Calculated properties

atomic F adsorbed on Ru(0001), with a quarter layer of O in hcp hollows (2×2), coverage 0.99 per nm² / vdW-DF2 / shortest adsorbate–surface F–Ru distance 1.98 angstrom